First-principles data

| formula | case | method | remark | mean effective co-ordination number of zirconium | average bond length around zirconium [angstrom] | average atoms-in-molecules (AIM) charge on zirconium [e] | average change in bond vectors far from the dopants [angstrom] |
|---|---|---|---|---|---|---|---|
| a free-standing (100) film of 6 cation layers cut from polar orthorhombic (Pca21) HfO2 | polar axis c, 1×2 cell, bare, doped with 1 Zr for Hf per 51 Å² cell, dopants in the second cation layer | r2SCAN+rVV10 | not checked against measurements | 6.1 | 2.119 | 2.67 | 0.01 |